Within TASK, interstitial H near the interface of HfO2 on Ge(001) (0.5 Å into the Ge from interface 2, the lower (001) face of Ge against HfO2, bonded to 1 O at charge +1, bonded to 1 O at charge -1) (remark: one site in one model; shallow levels aren't counted; the H stays a proton, with its electrons on the stack's own atoms; its depth differs with its charge) is found to have a thermodynamically stable charge state with the Fermi level at the Ge valence band maximum of 1 e and a stable charge state at the Ge CBM of -1 e.